DFT results

clean Co(0001), tricarbonyl(trimethylenemethane)ruthenium adsorbed on a full inhibitor layer of aniline (bound by aniline → C6H6N* + ½ H2; 2.0 per nm²), 1.47 nm² cell, gas at 10 Pa by transition-state theory on rev-vdW-DF2//r2SCAN+rVV10 (remark: not checked against measurements; it binds more strongly between the inhibitors; rates may be too high at low temperature; the inhibitors move aside, over an unknown barrier; with estimated vibrations) => common logarithm of the fraction of sites occupied by the intact molecule at equilibrium at 250 °C, disregarding reactions -10.9